Calculated properties

RPA@r2SCAN gives MoW2H3 in Cmcm an energy relative to the composition-weighted average of WH and MoH in their P63/mmc forms of 11.65 meV per atom.